Calculations on Hf2NbTe2 [I4/mmm] with Eliashberg theory (on r2SCAN's linear response, with PBEsol's spin-orbit correction) yield an electron–phonon coupling constant times mean square phonon energy (r2SCAN, including any spin–orbit correction) of 97 meV² and an ω_log of 13.4 meV.
With r²SCAN, we obtain for Sc4BS3 [Cmmm] an electron–phonon coupling constant times mean square phonon energy (r2SCAN, including any spin–orbit correction) of 278 meV² and an ω_log of 29.8 meV.
Calculations on CaCu10Zn2 [Fmmm] with r²SCAN yield an electron–phonon coupling constant times mean square phonon energy (r2SCAN, including any spin–orbit correction) of 76 meV², an α²F-weighted log-average phonon energy from r2SCAN, including any correction for SOC of 14.0 meV and a thermodynamic critical magnetic field at 0 K of 0 mT.
Calculations on CaGaN [P4/nmm] with r²SCAN yield an electron–phonon coupling constant times mean square phonon energy (r2SCAN, including any spin–orbit correction) of 208 meV² and an α²F-weighted log-average phonon energy from r2SCAN, including any correction for SOC of 16.4 meV.
Calculations on Sr2Cu2In [Immm] with r²SCAN yield an electron–phonon coupling constant times mean square phonon energy (r2SCAN, including any spin–orbit correction) of 43 meV² and an α²F-weighted log-average phonon energy from r2SCAN, including any correction for SOC of 9.5 meV.
Calculations on Y6IrCd5 [Immm] with Eliashberg theory (on r2SCAN's linear response, with PBEsol's spin-orbit correction) yield an electron–phonon coupling constant times mean square phonon energy (r2SCAN, including any spin–orbit correction) of 55 meV² and an α²F-weighted log-average phonon energy from r2SCAN, including any correction for SOC of 9.4 meV.
With r²SCAN, we obtain for Sc3GeSe2 [Immm] an electron–phonon coupling constant times mean square phonon energy (r2SCAN, including any spin–orbit correction) of 126 meV² and an ω_log of 21.8 meV.
Calculations on Sc2RuCd [P4/mmm] with r²SCAN yield an electron–phonon coupling constant times mean square phonon energy (r2SCAN, including any spin–orbit correction) of 100 meV² and an ω_log of 14.7 meV.